Task: estimate the r2SCAN+rVV10 result for Mn4Sb2Se (P4_2/nmc, no. 137).
Answer: theoretical least direct gap 0.56 eV

Task: estimate the r2SCAN+U result for MnB2O4 (C2).
Answer: theoretical least direct gap 4.74 eV

Task: estimate the DFT (r2SCAN) result for Na2S (sodium sulfide) (Pmm2, no. 25).
Answer: theoretical least direct gap 2.29 eV

Task: estimate the hybrid DFT (HSE06) result for Pb2LuNbO6 (R3, no. 146).
Answer: theoretical least direct gap 4.05 eV

Q: What does DFT (r2SCAN) give for Cs2TiF6 (Fm-3m)?
A: The theoretical least direct gap is 5.68 eV.

Task: estimate the hybrid DFT (HSE06) result for LaTaO4 (Cmc21).
Answer: theoretical least direct gap 5.03 eV

Task: estimate the hybrid DFT (HSE06) result for BaAg2SiSe4 (I-42m, no. 121).
Answer: theoretical least direct gap 1.97 eV, density 5.46 g/cm³ and energy above competing phases -22 meV/atom
Experiment gives it a density of 5.631 g/cm³ (tetragonal, calculated from X-ray cell).

Q: What does DFT (r2SCAN) give for MgGeO2(OH)2 (Pm, no. 6)?
A: The theoretical least direct gap is 4.17 eV.

Q: What does DFT (PBE) give for BeCN2 (Pna2_1, no. 33)?
A: The theoretical least direct gap is 5.69 eV.

Task: estimate the hybrid DFT (HSE06) result for Li7Si2O6(AsO4) (Pmn2_1, no. 31).
Answer: theoretical least direct gap 6.85 eV

Q: What does hybrid DFT (HSE06) give for TlPS3 (Immm, no. 71)?
A: The theoretical least direct gap is 2.66 eV.

Q: What does PBE0 give for Li2Mg(CO3)2 (C2, no. 5)?
A: The theoretical least direct gap is 8.35 eV, the density is 2.20 g/cm³ and the energy above competing phases is 62 meV/atom.

Q: What does hybrid DFT (HSE06) give for Cs2RbAsF6 (Fm-3m, no. 225)?
A: The theoretical least direct gap is 5.83 eV, the density is 4.17 g/cm³ and the energy above competing phases is 58 meV/atom.

Q: What does hybrid DFT (HSE06) give for β-zirconium nitride iodide?
A: The theoretical least direct gap is 2.76 eV.

Task: estimate the hybrid DFT (HSE06) result for LuCuOSe (P4/nmm, no. 129).
Answer: theoretical least direct gap 2.15 eV, density 8.64 g/cm³ and energy above competing phases -4 meV/atom

Task: estimate the DFT (r2SCAN) result for Be3O(CN2)2 (I-4m2).
Answer: theoretical least direct gap 4.63 eV

Q: What does hybrid DFT (HSE06) give for Mg(ClO4)2 (magnesium perchlorate) (P-3, no. 147)?
A: The theoretical least direct gap is 7.80 eV.

Q: What does HSEsol give for Ba3Sn2O7 (I4/mmm, no. 139)?
A: The theoretical least direct gap is 4.15 eV, the theoretical band gap with spin-orbit coupling is 3.80 eV, the density is 7.05 g/cm³ and the energy above competing phases is -1 meV/atom.

Task: estimate the hybrid DFT (HSE06) result for SrCuScTe3 (Cmcm, no. 63).
Answer: theoretical least direct gap 1.24 eV

Q: What does r2SCANh give for RbBi3O4Br2 (Amm2, no. 38)?
A: The theoretical least direct gap is 3.70 eV, the density is 7.17 g/cm³ and the energy above competing phases is 20 meV/atom.

Q: What does hybrid DFT (HSE06) give for LiAlTe3 (Cc)?
A: The theoretical least direct gap is 1.76 eV.

Task: estimate the DFT (PBE) result for K3TbSe3 (R3m, no. 160) (remark: 4f levels left out).
Answer: theoretical least direct gap 1.96 eV

Q: What does DFT (PBE) give for CsMnCrF6 (F-43m, no. 216)?
A: The theoretical least direct gap is 1.76 eV.

Q: What does hybrid DFT (HSE06) give for Ag2Zr5Se11 (C2/m, no. 12)?
A: The theoretical least direct gap is 1.12 eV.